First-principles data

* Bi4HfO24PbSr10 (space group P-1), sodium substituting for strontium (Na_Sr): r2SCAN, against HSE06's band edges defect donor level below the conduction band edge 1.32 eV, acceptor level above the VBM 1.02 eV, ionisation energy of the defect's deepest level with respect to the closer band edge 1.02 eV